DFT results

Within Boltzmann equation in the hybrid HSE06, wolframite NiWO₄ (temperature: 300) (remark: without scattering by spins) is found to have an average κL at 300 K (HSE06, BTE) of 7.77 W/m-K, a LTC in the most thermally resistive direction at 300 K from the phonon Boltzmann equation at the HSE06 level of 5.68 W/m-K and a κph anisotropy ratio (max/min, 300 K, HSE06-BTE) of 1.85.
Within Boltzmann equation in the hybrid HSE06, Ba3Cr2S6 in R-3c (temperature: 300) (remark: without scattering by spins) is found to have an average κL at 300 K (HSE06, BTE) of 2.07 W/m-K, a LTC in the most thermally resistive direction at 300 K from the phonon Boltzmann equation at the HSE06 level of 1.64 W/m-K and a κph anisotropy ratio (max/min, 300 K, HSE06-BTE) of 1.79.
Within Boltzmann equation in the hybrid HSE06, hexagonal La₂O₃ (temperature: 300) is found to have an average κL at 300 K (HSE06, BTE) of 3.26 W/m-K, a smallest eigenvalue of the HSE06 κl tensor at 300 K of 3.09 W/m-K, a κph anisotropy ratio (max/min, 300 K, HSE06-BTE) of 1.08, a phonon ⟨Γ/ω⟩ at 300 K (HSE06, BTE) of 4.72 % and a proportion of lattice thermal conductivity due to interband phonon tunnelling at 300 K (Boltzmann transport, HSE06) of 9.28 %.
Within Boltzmann equation in the hybrid HSE06, Be₂PbGeAs₄ in I4̄ (temperature: 300) is found to have an average κL at 300 K (HSE06, BTE) of 22.04 W/m-K, a LTC in the most thermally resistive direction at 300 K from the phonon Boltzmann equation at the HSE06 level of 18.74 W/m-K, a κph anisotropy ratio (max/min, 300 K, HSE06-BTE) of 1.26, a phonon ⟨Γ/ω⟩ at 300 K (HSE06, BTE) of 0.37 % and a proportion of lattice thermal conductivity due to interband phonon tunnelling at 300 K (Boltzmann transport, HSE06) of 0.22 %.
LiScO₂ in I4₁/amd (temperature: 300) was studied in Boltzmann equation in the hybrid HSE06, where its average κL at 300 K (HSE06, BTE) equals 6.05 W/m-K, its LTC in the most thermally resistive direction at 300 K from the phonon Boltzmann equation at the HSE06 level equals 5.95 W/m-K, its κph anisotropy ratio (max/min, 300 K, HSE06-BTE) equals 1.03, its phonon ⟨Γ/ω⟩ at 300 K (HSE06, BTE) equals 5.70 % and its proportion of lattice thermal conductivity due to interband phonon tunnelling at 300 K (Boltzmann transport, HSE06) equals 11.31 %.
MgGeAs2 in I-42d (temperature: 300) was studied in Boltzmann equation in the hybrid HSE06, where its average κL at 300 K (HSE06, BTE) equals 15.75 W/m-K, its LTC in the most thermally resistive direction at 300 K from the phonon Boltzmann equation at the HSE06 level equals 15.05 W/m-K, its κph anisotropy ratio (max/min, 300 K, HSE06-BTE) equals 1.14, its phonon ⟨Γ/ω⟩ at 300 K (HSE06, BTE) equals 0.61 % and its proportion of lattice thermal conductivity due to interband phonon tunnelling at 300 K (Boltzmann transport, HSE06) equals 1.02 %.
Sc₂MoO₆ in P321 (temperature: 300) was studied in Boltzmann equation in the hybrid HSE06, where its average κL at 300 K (HSE06, BTE) equals 2.70 W/m-K, its smallest eigenvalue of the HSE06 κl tensor at 300 K equals 2.54 W/m-K, its κph anisotropy ratio (max/min, 300 K, HSE06-BTE) equals 1.09, its phonon ⟨Γ/ω⟩ at 300 K (HSE06, BTE) equals 4.51 % and its proportion of lattice thermal conductivity due to interband phonon tunnelling at 300 K (Boltzmann transport, HSE06) equals 29.92 %.
LiAlTiO₄ in P4₃22 (temperature: 300) was studied in Boltzmann equation in the hybrid HSE06, where its average κL at 300 K (HSE06, BTE) equals 6.64 W/m-K, its LTC in the most thermally resistive direction at 300 K from the phonon Boltzmann equation at the HSE06 level equals 6.47 W/m-K, its κph anisotropy ratio (max/min, 300 K, HSE06-BTE) equals 1.08, its phonon ⟨Γ/ω⟩ at 300 K (HSE06, BTE) equals 3.19 % and its proportion of lattice thermal conductivity due to interband phonon tunnelling at 300 K (Boltzmann transport, HSE06) equals 14.70 %.
LiAgO in I4/mmm (temperature: 300) was studied in Boltzmann equation in the hybrid HSE06, where its average κL at 300 K (HSE06, BTE) equals 4.45 W/m-K, its LTC in the most thermally resistive direction at 300 K from the phonon Boltzmann equation at the HSE06 level equals 4.05 W/m-K, its κph anisotropy ratio (max/min, 300 K, HSE06-BTE) equals 1.30, its phonon ⟨Γ/ω⟩ at 300 K (HSE06, BTE) equals 4.62 % and its proportion of lattice thermal conductivity due to interband phonon tunnelling at 300 K (Boltzmann transport, HSE06) equals 6.21 %.
Within Boltzmann equation in the hybrid HSE06, Sr2CaWO6 in P21/c (temperature: 300) is found to have an average κL at 300 K (HSE06, BTE) of 2.60 W/m-K, a LTC in the most thermally resistive direction at 300 K from the phonon Boltzmann equation at the HSE06 level of 2.42 W/m-K, a κph anisotropy ratio (max/min, 300 K, HSE06-BTE) of 1.16, a phonon ⟨Γ/ω⟩ at 300 K (HSE06, BTE) of 3.41 % and a proportion of lattice thermal conductivity due to interband phonon tunnelling at 300 K (Boltzmann transport, HSE06) of 15.75 %.
AgCuHgGeSe₄ in I4̄ (temperature: 300) was studied in Boltzmann equation in the hybrid HSE06, where its average κL at 300 K (HSE06, BTE) equals 1.06 W/m-K, its LTC in the most thermally resistive direction at 300 K from the phonon Boltzmann equation at the HSE06 level equals 0.98 W/m-K, its κph anisotropy ratio (max/min, 300 K, HSE06-BTE) equals 1.14, its phonon ⟨Γ/ω⟩ at 300 K (HSE06, BTE) equals 5.30 % and its proportion of lattice thermal conductivity due to interband phonon tunnelling at 300 K (Boltzmann transport, HSE06) equals 10.00 %.
grossite CaAl₄O₇ (temperature: 300) was studied in Boltzmann equation in the hybrid HSE06, where its average κL at 300 K (HSE06, BTE) equals 9.74 W/m-K, its LTC in the most thermally resistive direction at 300 K from the phonon Boltzmann equation at the HSE06 level equals 8.10 W/m-K, its κph anisotropy ratio (max/min, 300 K, HSE06-BTE) equals 1.51, its phonon ⟨Γ/ω⟩ at 300 K (HSE06, BTE) equals 1.19 % and its proportion of lattice thermal conductivity due to interband phonon tunnelling at 300 K (Boltzmann transport, HSE06) equals 7.18 %.
Cd6PtO8 in Fm-3m (temperature: 300) was studied in Boltzmann equation in the hybrid HSE06, where its average κL at 300 K (HSE06, BTE) equals 4.70 W/m-K, its LTC in the most thermally resistive direction at 300 K from the phonon Boltzmann equation at the HSE06 level equals 4.70 W/m-K, its κph anisotropy ratio (max/min, 300 K, HSE06-BTE) equals 1.00, its phonon ⟨Γ/ω⟩ at 300 K (HSE06, BTE) equals 4.11 % and its proportion of lattice thermal conductivity due to interband phonon tunnelling at 300 K (Boltzmann transport, HSE06) equals 8.46 %.
Ba2YInSe5 in Cmc21 (temperature: 300) was studied in Boltzmann equation in the hybrid HSE06, where its average κL at 300 K (HSE06, BTE) equals 1.37 W/m-K, its LTC in the most thermally resistive direction at 300 K from the phonon Boltzmann equation at the HSE06 level equals 0.74 W/m-K, its κph anisotropy ratio (max/min, 300 K, HSE06-BTE) equals 3.21, its phonon ⟨Γ/ω⟩ at 300 K (HSE06, BTE) equals 1.75 % and its proportion of lattice thermal conductivity due to interband phonon tunnelling at 300 K (Boltzmann transport, HSE06) equals 9.70 %.
bridgmanite (MgSiO₃) in Pnma (temperature: 300, grain: 1000) was studied in Boltzmann equation in the hybrid HSE06, where its average κL at 300 K (HSE06, BTE) equals 16.02 W/m-K, its LTC in the most thermally resistive direction at 300 K from the phonon Boltzmann equation at the HSE06 level equals 15.20 W/m-K, its κph anisotropy ratio (max/min, 300 K, HSE06-BTE) equals 1.09, its phonon ⟨Γ/ω⟩ at 300 K (HSE06, BTE) equals 1.17 %, its proportion of lattice thermal conductivity due to interband phonon tunnelling at 300 K (Boltzmann transport, HSE06) equals 5.24 % and its orientationally averaged lattice thermal conductivity κ_lat with grain-boundary scattering (d = 1000 nm, T = 300 K, HSE06-BTE) equals 14.73 W/m-K. Experimentally, it has a thermal conductivity of 5.1 W/(m K) (perovskite, polycrystal, 298 K, thermal diffusivity).
Within Boltzmann equation in the hybrid HSE06, NiAs-type MgSe in P6₃/mmc (temperature: 300) is found to have an average κL at 300 K (HSE06, BTE) of 4.67 W/m-K, a LTC in the most thermally resistive direction at 300 K from the phonon Boltzmann equation at the HSE06 level of 4.08 W/m-K, a κph anisotropy ratio (max/min, 300 K, HSE06-BTE) of 1.44, a phonon ⟨Γ/ω⟩ at 300 K (HSE06, BTE) of 3.03 % and a proportion of lattice thermal conductivity due to interband phonon tunnelling at 300 K (Boltzmann transport, HSE06) of 3.55 %.